MoBi6O9Cl6 [C2/m] was studied in r2SCAN+D4, where its density equals 7.21 g/cm³ and its energy above competing phases equals 26 meV/atom. NdScB2O6 [R-3] was studied in DFT-HSE06 (remark: 4f levels left out), where its calculated band gap equals 6.5 eV. Cu6Ni8Sb5 [I-4] was studied in DFT-r2SCAN, where its bulk modulus equals 147 GPa. disodium metasilicate [Cc] was studied in DFT-r2SCAN, where its density equals 2.72 g/cm³, its energy above competing phases equals 53 meV/atom and its cohesive energy equals 5.06 eV/atom. When Na2SiO3 (Cmc21) is measured, the density is 2.614 g/cm³.